Calculated properties

crystal & symmetry & functional & high-frequency dielectric constant (HSE06) \\
\hline
TiNbO4 & I41md & HSE06, on the structure from r²SCAN+U & 5.83 \\